TiNbSi₄ in No. 38 was studied in DFT (PBEsol), where its lattice constant a equals 3.577 Å, its lattice constant b equals 3.524 Å, its lattice constant c equals 13.58 Å, its density equals 4.912 g/cm³, its mean distance to the nearest neighbour equals 2.502 Å and its shortest distance between two atoms equals 2.409 Å.